Computed values

PBEsol ΔSCF on r²SCAN geometries predicts that a defect pair of a copper dopant on a gallium site and a boron dopant on a gallium site (Cu_{Ga}–B_{Ga}) in cubic gallium arsenide (charge -2, atom: As with 1 B at 2.14 Å, 1 Cu at 2.38 Å and 2 Ga at 2.45 to 2.46 Å, 2.1 Å from the defect) (remark: such values missed their lab check; one k-point can split like atoms by about 0.3 eV) has a core-level As 3d binding-energy shift (relative to the perfect crystal) of -0.64 eV.

RPBE//rev-vdW-DF2 gives the reaction CH3N(C)CH2C(CH3)O* → CH3N(C)CH2C(CH2)O* + H* on Ni(111) (remark: not checked against measurements) a reaction energy (each species adsorbed separately) of -0.21 eV.